Calculated properties

When Nb₂Ta₅W₅ [C2/m] is calculated with r2SCAN meta-GGA, the interband part of Im ε(ω) at a photon energy of 0.5 eV is 89, the interband part of Im ε(ω) at a photon energy of 0.75 eV is 37, the interband part of Im ε(ω) at a photon energy of 1 eV is 22, the interband part of Im ε(ω) at a photon energy of 1.25 eV is 18, the interband part of Im ε(ω) at a photon energy of 1.5 eV is 19 and the interband part of Im ε(ω) at a photon energy of 2 eV is 21.
We ran r²SCAN+rVV10 on BH₁₂LiN₄ [Pca2₁] and found that its me* (DOS) is 3.5 m₀, its effective density of states in the conduction band at 300 K is 1.7e+20 per cm³, its ΔE to next CB is 0.00 eV, its valence-band hole effective mass is 7.4 m₀, its hole DOS effective mass is 5.9 m₀ and its effective density of states for holes at T = 300 K is 3.6e+20 per cm³.
We ran r²SCAN+U+rVV10 on Cl₆Fr₂MoNa [Fm3̄m] and found that its average Bader volume of Fr is 39.7 Å3, its average Bader volume of Na is 8.9 Å3, its average Bader volume of Mo is 14.0 Å3 and its average Bader volume of Cl is 30.5 Å3.
We ran r2SCAN meta-GGA on GaLiSr [I4/mmm] and found that its DOS at the Fermi level is 0.32 per eV per atom.